Computed values

crystal  system  method  remark  E − E(AbBcBbA BaAcAaB) [meV per unit cell]  vertical distance between the nearest atomic planes of adjacent layers [Å]  electrostatic potential step Δφ across the slab (vacuum above minus below) [mV]  in-plane rigid-layer mode frequency [cm⁻¹]  wavenumber of the rigid-layer breathing mode [cm⁻¹]
bilayer of WSiGeN4 (N-Si-N-W-N-Ge-N from the bottom) on MoSi2N4 in AbBcBbA CbBaBbC stacking  sites lettered from the bottom, anions in capitals, strained to a common lattice  DFT (LDA)  not checked against measurements  44.64  3.188  -542.9  5.9  21.2